{"compound": "low-density a-InGaZnO4 containing one V_O, ρ = 5.24 g cm⁻³", "system": "structure 6, 168 atoms per cell, EF = EC, μ = ½E(O2)", "method": "DD-PBE0", "remark": "a learned potential made the glass; not checked against measurements", "site-minimum formation energy, charge 0 [eV]": 2.49}